HSE06 on r2SCAN geometries run on amorphous InGaZnO4 of low density (5.53 g/cm³), O atom (bonded to 1 In, 1 Ga and 2 Zn; 3.31 Å from the defect) at interstitial H (charge -1; as a hydroxyl; nearest metals Ga at 2.6 Å, Ga at 2.7 Å, Zn at 2.8 Å, In at 2.9 Å and In at 3.0 Å) (remark: such values missed their lab check; a learned potential made the glass; metals trap two of the electrons, and in HSE06 such forms are almost never as stable as charge +1; includes a lasting rearrangement of the glass) finished: C_Q(¹⁷O) = -3.42 MHz
HSE06-D3(BJ)//r2SCAN+rVV10 run on a-SiO2 with an OH site density of 4.1 sites/nm², tetrakis(ethylmethylamido)hafnium adsorbed on a full inhibitor layer of butylphosphonic acid (bound by BuPO3H2 + OH* → PC4H10O3* + H2O; 3.4 per nm²), less one molecule per cell,, surface cell area 1.45 nm² (remark: not checked against measurements; one patch of a glass that a learned potential made; the slab has a lower form) finished: adsorption energy of the intact molecule, negative when bound = -1.60 eV